First-principles data

DFT-r2SCAN run on trigonal zinc silicon nitride in P3m1, ε_[11-20] = +0.75%, uniaxial finished: mean transverse strain = -0.184 %
r2SCAN+rVV10 run on tetragonal ordered Mg0.4Cd0.6Se in I-4m2, (001) plane strained biaxially by +1%, remaining dimensions unchanged finished: energy relative to the unstrained cell = 1.878 meV/atom, mean in-plane stress, positive in tension = 1.073 GPa
OFR2 run on orthorhombic WTaGe2Si2 in Amm2 finished: density of states within about 0.2 eV of the Fermi level = 0.252 states/eV per atom
DFT-PBEsol run on MgCdZnSe3 in P1 finished: transverse speed of sound in a polycrystal = 1.969 km/s, elastic Debye temperature = 224.0 K, hole mass (harmonic mean over directions) = 0.290 m_e
DFT-HSE06 run on rhombohedral Co2NiAl2 in R3m (remark: doubtful) finished: energy of formation = -0.44 eV/atom
DFT-HSE06 run on tetragonal YZr2Rh2Pt in I4/mmm finished: energy of formation = -1.05 eV/atom
DFT-HSE06 run on rhombohedral ordered Cd0.75Hg0.25Te in R3m, ε_[1-100] = +0.75%, uniaxial finished: mean transverse strain = -0.242 %
MS2 run on trigonal GaAl3P3Sb in P3m1 finished: calculated band gap = 0.31 eV